Computed values

* triclinic Na₃Fe₂N₄ in P1̄, no. 2: PBEsol+DMFT at 600 K, paramagnetic mass enhancement by DMFT 1.8, electronic heat capacity coefficient γ by DMFT, per formula unit 30.8 mJ/(mol K²), largest instantaneous local moment along one axis by DMFT 2.05 μB, paramagnet's largest lasting local moment along one axis by DMFT 1.0 μB, paramagnet's gap by DMFT 0.0 eV
* monoclinic NiPSe₃ in C2/m, no. 12, double counting: fixed, kelvin: 600: PBEsol+DMFT at 600 K with a fixed double counting, paramagnetic mass enhancement by DMFT 2.6, electronic heat capacity coefficient γ by DMFT, per formula unit 17.2 mJ/(mol K²), paramagnet's largest lasting local moment along one axis by DMFT 0.8 μB, largest instantaneous local moment along one axis by DMFT 1.21 μB
* trigonal Ag₂CrO₂ in P3̄m1, no. 164: PBEsol+DMFT at 600 K, paramagnetic mass enhancement by DMFT 2.2, electronic heat capacity coefficient γ by DMFT, per formula unit 33.4 mJ/(mol K²), largest instantaneous local moment along one axis by DMFT 3.04 μB, paramagnet's largest lasting local moment along one axis by DMFT 2.9 μB, paramagnet's gap by DMFT 0.0 eV